Simulation summary

Formula; Space group; System; Functional; Site spin magnetisation (Voronoi-cell integration) [electrons]
monoclinic HfO2; P21/c; N on O's site next to Ti on Hf's site, charge +2, spin 1/2, on the O site with 3 Hf at a mean 2.08 Å, about C1 symmetry, nucleus: Hf with 7 O at 2.06 to 2.26 Å, 3.1 Å from the atom with the most spin; r2SCAN on HSE06 geometries; 0.007
4H-SiC; P63mc, #186; chlorine-fluorine pair (Cl_C–F_i), 4H polytype, charge -1, spin 1/2, on the hexagonal site of C, about C1 symmetry, nucleus: C with 4 Si at 1.88 to 1.90 Å, 4.4 Å from the atom with the most spin; r2SCAN on HSE06 geometries; 0.016